compound, system, functional, remark, segregation energy from the tenth atomic layer to the second atomic layer (negative if favourable) [eV], segregation energy from the tenth atomic layer to the fourth atomic layer (negative if favourable) [eV], segregation energy from the tenth atomic layer to the sixth atomic layer (negative if favourable) [eV], segregation energy from the tenth atomic layer to the eighth atomic layer (negative if favourable) [eV]
H-covered 2×2 InP(001) surface, "neutral Cd atom on In's site, one H on each dimer, 1.39 nm² cell", HSE06-D3(BJ)//r²SCAN+rVV10, r2SCAN+rVV10 missed its lab check; its electronic state is in doubt, -0.40, -0.33, -0.04, -0.04